Calculated properties

Q: What does r2SCAN+SOC give for Li$_{Pd}$ (next to 6 Ge, 2 Ni and 2 Pt) in platinum palladium nickel germanide PtPd$_{2}$Ni$_{5}$Ge$_{8}$ (No. 6) (1-in-4 replacement)?
A: The electronic density of states near the Fermi level (within about 0.4 eV) is 0.318 states/eV per atom.

Task: estimate the rev-vdW-DF2 result for Hf substituting for Zr in ZrTiTa2N4 (Pmm2) (under -1% of biaxial strain in the (001) plane (on the ordered crystal's own axes), 1 in 4).
Answer: electronic density of states near the Fermi level (within about 0.4 eV) 0.354 states/eV per atom

Task: estimate the HSE06 hybrid DFT result for V$_{Mn}^{0}$ in tantalum manganese sulfide TaMn$_{2}$S$_{6}$ (No. 12) (27-atom simulation cell).
Answer: electronic density of states near the Fermi level (within about 0.4 eV) 0.092 states/eV per atom, DOS spin polarization near E$_{F}$ 66.06 %, total spin magnetic moment of the cell 14 μB and highest spin moment of any atom 3.349 μB

Task: estimate the r2SCAN meta-GGA result for B$_{i}^{0}$ in Ca$_{3}$Pt$_{6}$B$_{2}$Si (No. 12) (36-atom simulation cell).
Answer: electronic density of states near the Fermi level (within about 0.4 eV) 0.312 states/eV per atom